Simulation summary

1. hexagonal ZrNbNi₆ in #187: r2SCAN meta-GGA density 8.98 g/cm3, E_hull (compound itself excluded from the hull) 13 meV/atom, cohesive energy E_c 5.35 eV per atom, density of states at the Fermi level 0.54 per eV per atom
2. tetragonal Ta₃W₄ in #139: r2SCAN meta-GGA formation enthalpy -0.10 eV per atom
3. rhombohedral Bi₃ScO₆ in #148, K in an interstitial position: r²SCAN, against HSE06's band edges position of the defect's donor level below E_CBM 0.93 eV, ionisation energy of the defect's deepest level with respect to the closer band edge 0.93 eV, acceptor level above the VBM 2.54 eV
4. CaCo2As2 in I4/mmm: r2SCAN meta-GGA equilibrium crystal shape (ECS) elongation 1, flatness of the equilibrium crystal shape 1.59, fraction of the Wulff shape covered by the predominant {hkl} family 82 %, surface energy weighted by Wulff facet area fractions 0.83 J/m2, formation energy of a 5 nm nanoparticle -0.480 eV per atom, Wulff shape sphericity Ψ 0.86
5. La2SbTe3 in P-4m2, (111) surface: r²SCAN+rVV10 γ_surf 0.66 J/m2
6. K2Ni3F8 in C2/m: r²SCAN+U formation enthalpy -2.53 eV per atom
7. hexagonal La₆RuBi₂ in #189: r²SCAN+rVV10 calculated bandgap energy 0.00 eV
8. beta-yttrium trialuminide (022̄1) surface in #166: DFT (PBEsol) vacuum work function 3.93 eV
9. orthorhombic V₃CrIr₄ in #65: r2SCAN meta-GGA bulk modulus K 261 GPa
10. rhombohedral Bi₁₆Sc₁₅ZrS₄₈ in #146: r2SCAN meta-GGA formation enthalpy -1.26 eV per atom
11. imiterite (Ag2HgS2) in P21/c: r²SCAN+rVV10 bulk modulus K 66 GPa
12. monoclinic AgAlSeS in #9: r²SCANh net magnetization 0.00 μB per atom
13. tetragonal ThBi₂ in #129: r²SCAN+rVV10 bulk modulus K 72 GPa
14. cubic Mg₆Ni₁₆As₇ in #225: r2SCAN meta-GGA calculated bandgap energy 0.00 eV
15. rhombohedral BiNi₂InO₆ in #146, neutral O monovacancy: r²SCAN with the RPA's correction oxygen vacancy energy E_vac with the random-phase approximation (RPA) correction 1.69 eV
16. rhombohedral Sr₃Nb₂O₈ (011̄5) surface in #166: HSE06, as a correction to r²SCAN (remark: a learned potential puts a cut that couldn't be used 0.07 J/m² lower; the crystal distorts in a learned potential) electron affinity χ calculated with HSE06 1.56 eV, HSE06 ionization potential of the most stable surface 7.39 eV
17. orthorhombic Li₂CdCl₄ in #74: r2SCAN meta-GGA atomic volume 21.5 Å³/atom
18. Mg8Ge7CAs12P4 in P1: r²SCANh calculated band gap in the presence of spin-orbit coupling 1.72 eV, density 3.94 g/cm3, E_hull (compound itself excluded from the hull) 109 meV/atom
19. tetragonal Sc₃GeN in #127: r2SCAN meta-GGA density 4.45 g/cm3, E_hull (compound itself excluded from the hull) 72 meV/atom, cohesive energy E_c 5.45 eV per atom, density of states at the Fermi level 0.56 per eV per atom
20. tetragonal RuGa₃ in #136: r²SCANh formation enthalpy -0.47 eV per atom
21. Ag2CdSiS4 in Pc: r²SCAN+rVV10 density 4.58 g/cm3, E_hull (compound itself excluded from the hull) -10 meV/atom, cohesive energy E_c 3.65 eV per atom
22. CaCu2O4 in I41/a: the study of doping limits (r²SCAN, against HSE06's band edges) CBM energy minus n-type Fermi-level pinning energy -1.55 eV, p-type doping limit above the VBM 0.57 eV
23. triclinic BaCaGdBiO₆ (11̄0) surface in #2: r2SCAN meta-GGA γ_surf 0.99 J/m2
24. MgRu2Sb in Fm-3m: DFT (PBEsol) formation enthalpy -0.19 eV per atom